Simulation summary

Calculations on Cs₄CI₃ (R3̄m) with r2SCAN yield a calculated band gap of 2.6 eV.
With r2SCAN, we obtain for YScO₂(O₂) (P2/c) a calculated least direct gap of 4.10 eV.
With r2SCAN+rVV10, we obtain for CoNi2P (I-4) a formation energy of -0.4 eV/atom.
Calculations on Zn2BeSe3 (Cc) with r2SCAN+rVV10 yield a density of 5.08 g/cm³, an energy above competing phases of 10 meV/atom and a cohesive energy of 3.41 eV/atom.
Calculations on Ti2W8Fe5 (P42/mnm) with PBEsol yield a density of 14.75 g/cm³, an energy above competing phases of 88 meV/atom and a states at Fermi level of 0.96 per eV per atom.
Calculations on Cu7In6TiO14 (R-3) with r2SCAN yield a formation energy of -1.4 eV/atom.
With r2SCAN+U+rVV10, we obtain for CoSbO₂(PO₄) (P2/c) a density of 4.83 g/cm³ and an energy above competing phases of 74 meV/atom.
With r2SCAN+rVV10, we obtain for ScGaTe₂Se (P2₁/c) a magnetic moment of 0.0 μB/atom.